MgHgSe2 (R3m) by r2SCAN meta-GGA -> orientationally averaged effective hole mass (harmonic average) 0.200 mₑ
C2H4N2S2 (P21/c) by r²SCAN+D3(BJ) (remark: doubtful) -> orientationally averaged effective hole mass (harmonic average) 2.699 mₑ
Ga₂SiGeO₆ (P31m, No. 157), at 12 gigapascals by r2SCAN meta-GGA -> orientationally averaged effective hole mass (harmonic average) 0.947 mₑ
C₁₂H₁₆CdN₂O₈ (C2/m, No. 12), at 6 gigapascals by r²SCAN+D3(BJ) -> orientationally averaged effective hole mass (harmonic average) 2.359 mₑ
Mg₂Pb₄Se₅Te (P3̄m1, No. 164), biaxially strained by +1.2% in the (112̄0) plane by r2SCAN meta-GGA -> orientationally averaged effective hole mass (harmonic average) 0.184 mₑ, energy difference ΔE with respect to the unstrained lattice 2.246 meV/atom, mean biaxial stress (tension positive) 1.074 GPa
CdPbSSe (R3̄m, No. 166) by GGA-PBEsol -> orientationally averaged effective hole mass (harmonic average) 0.401 mₑ
magnesium mercury zinc telluride MgHg₂Zn₃Te₆ (Cm, No. 8) by mBJ -> orientationally averaged effective hole mass (harmonic average) 0.332 mₑ
C₂N₂S (Pbca, No. 61) by rVV10 -> orientationally averaged effective hole mass (harmonic average) 2.600 mₑ
MgTiS3 (C2/c) by SCAN (remark: doubtful) -> orientationally averaged effective hole mass (harmonic average) 1.875 mₑ
Al₆GaNAs₆ (Cm, No. 8) by r2SCAN meta-GGA -> orientationally averaged effective hole mass (harmonic average) 0.371 mₑ
hafnium zirconium tin sulfide HfZrSnS₆ (R3̄, No. 148) by r²SCAN+rVV10 -> orientationally averaged effective hole mass (harmonic average) 0.852 mₑ
C₂H₆Cl₅SeTa (Cmc2₁, No. 36) by rVV10 -> orientationally averaged effective hole mass (harmonic average) 3.476 mₑ
Cl (Cmce, No. 64) by r²SCAN+D3(BJ) (remark: doubtful) -> orientationally averaged effective hole mass (harmonic average) 3.915 mₑ
lutetium bismuth oxide LuBiO₄ (I4₁/a, No. 88) by HSE06 hybrid DFT (remark: doubtful) -> orientationally averaged effective hole mass (harmonic average) 2.826 mₑ
hafnium molybdenum selenide HfMo₂Se₈ (P3̄m1, No. 164) by r²SCAN+D3(BJ) -> orientationally averaged effective hole mass (harmonic average) 0.500 mₑ
scandium indium carbide ScIn₃C₃ (P6₃/mmc, No. 194), lattice fixed to that of ScGa₃C₃ by GGA-PBEsol -> orientationally averaged effective hole mass (harmonic average) 0.268 mₑ
InAsO₄ (P2₁/c, No. 14) by rSCAN -> orientationally averaged effective hole mass (harmonic average) 1.601 mₑ
Rb₂SeBr₆ (Fm3̄m, No. 225), lattice fixed to that of Rb₂SeCl₆ by SCAN (remark: doubtful) -> orientationally averaged effective hole mass (harmonic average) 0.816 mₑ
KIBr₂ (R3̄m, No. 166) by GGA-PBEsol (remark: doubtful) -> orientationally averaged effective hole mass (harmonic average) 1.836 mₑ
HgZn₂Se₂Te (Cm, No. 8) by optB88-vdW -> orientationally averaged effective hole mass (harmonic average) 0.088 mₑ
C₁₄H₈S₂ (P2₁/c, No. 14) by HSE06+D3(BJ) (remark: doubtful) -> orientationally averaged effective hole mass (harmonic average) 5.173 mₑ
strontium lutetium fluoride SrLuF₅ (Immm, No. 71) by r2SCAN meta-GGA (remark: doubtful) -> orientationally averaged effective hole mass (harmonic average) 3.767 mₑ
NaCl (R3m), -1.5% biaxial strain in the (11-20) plane by r2SCAN meta-GGA -> orientationally averaged effective hole mass (harmonic average) 2.184 mₑ, energy difference ΔE with respect to the unstrained lattice 0.456 meV/atom, mean biaxial stress (tension positive) -0.129 GPa
ScNaCs₂Cl₆ double perovskite, lattice fixed to that of Cs₂NaTbCl₆ by r2SCAN meta-GGA (remark: doubtful) -> orientationally averaged effective hole mass (harmonic average) 2.038 mₑ